DFT results

r²SCAN+rVV10 predicts that the reaction O-H* + WF6 → O-WF5* + HF (first ligand exchange) on dried amorphous SiO2, with strained, exposed Si and 1.4 free OH per nm² (1.45 nm² cell) (remark: one patch of a glass that a learned potential made) has a TS bond length of the new H-F bond of 1.06 Å, a TS bond length of the new W-O bond of 2.02 Å, a TS bond length of the scissile O-H bond of 1.32 Å, a TS bond length of the scissile W-F bond of 2.21 Å and an imaginary wavenumber of the transition state (lower limit) of 284 cm^-1.